Simulation summary

Crystal & Symmetry & Method & Adsorption energy of whole CH4 in r2SCAN [eV] \\
\hline
DyCo2B2 (0 0 1) & I4/mmm & r2SCAN & -0.18 \\